Calculations on thermal ALD of Ru on Ru(0001) from Ru(cod)(CO)3, then chd (doses: 10 Pa for 2 s then 100 Pa for 10 s, with 5 s purges, chd: 1,3-cyclohexadiene, cod: 1,5-cyclooctadiene) with a mean-field microkinetic model on r²SCAN+rVV10//rev-vdW-DF2 (worse than guessing on published processes) (remark: this model missed its lab check; the model has no sink for the precursor's carbon, so any that stays limits growth; no growth of Ru; that may be false, as this functional puts deposition too far uphill) yield a net GPC (Ru, 100 °C) of 0.00 atoms/nm².